DFT results

| Crystal | Case | Functional | Remark | Result |
|---|---|---|---|---|
| a-Ga-Zn-O (cation ratio Ga:Zn = 5:1) | O atom (bonded to 3 Ga at 1.81 to 1.88 Å) (the higher in coupling of 2 such), pristine, quenched model 5 | LAK on r2SCAN geometries | such values missed their lab check; a learned potential made the glass | quadrupole coupling C_Q of ¹⁷O 4.65 MHz |
| a-Ga-Zn-O (cation ratio Ga:Zn = 1:1) | O atom (bonded to 2 Ga and 1 Zn at 1.79 to 2.01 Å), pristine, quenched model 5 | r2SCAN with semicore states | such values missed their lab check; a learned potential made the glass | quadrupole coupling C_Q of ¹⁷O 4.61 MHz |
| amorphous In-Ga oxide (In:Ga = 2:1) | O atom (bonded to 3 In; to 4 In without the defect; 3.14 Å from the defect) at an O vacancy (charge 0; the missing O was bonded to 2 In and 1 Ga; nearest metals In at 1.7 Å, In at 1.9 Å, Ga at 2.0 Å, In at 3.6 Å and In at 3.8 Å) | HSE06 on r2SCAN geometries | such values missed their lab check; a learned potential made the glass | quadrupole coupling C_Q of ¹⁷O -1.94 MHz |
| amorphous multicomponent oxide with In, Ga and Zn cations in a mole ratio of 1:4:1 | O atom (bonded to 1 In and 3 Ga; 3.76 Å from the defect) at an O vacancy with one H 2.6 Å away (charge -1; as H on metal; the missing O was bonded to 1 In and 2 Ga; the metals nearest to the vacant site are Ga at 1.4 Å, In at 1.9 Å, Ga at 2.1 Å, Zn at 3.1 Å and Ga at 3.4 Å) | r2SCAN | such values missed their lab check; a learned potential made the glass; metals trap two of the electrons, and in HSE06 such forms are almost never as stable as charge +1 | quadrupole coupling C_Q of ¹⁷O -2.30 MHz; field-gradient asymmetry η 0.17 |
| amorphous In-Ga-Zn oxide (In:Ga:Zn = 3:2:1) | O atom (bonded to 3 In at 2.05 to 2.28 Å), defect-free, quenched sample 5 | LAK on r2SCAN geometries | such values missed their lab check; a learned potential made the glass | quadrupole coupling C_Q of ¹⁷O 4.54 MHz |